Computed values

Formula, Functional, Remark, log10 of the permeation rate per pore in s⁻¹ from the gas at 1 bar and 25 °C, log10 of the permeation rate per pore in s⁻¹ from the gas at 1 bar and 400 °C
lone Cl₂ molecule on substrate-free graphene with a C6 ring vacancy whose 6 perimeter carbon sites are occupied by nitrogen, transition-state theory on HSE06-D3(BJ) on r²SCAN+rVV10 geometries, "not checked against measurements; rough, by a factor of ten or more; no tunnelling", -9.1, -1.3